Simulation summary

According to r²SCAN, a Ni dopant on a vanadium site (site 2 of 2) in V₄AuC₂S (P6̄m2) (on 1 of 16 sublattice sites) has a DOS within ~0.4 eV of EF of 0.649 states/eV per atom.